Computed values

r2SCAN+rVV10 run on C15H18O5 (No. 4) finished: conduction-band effective mass = 20.00 m_0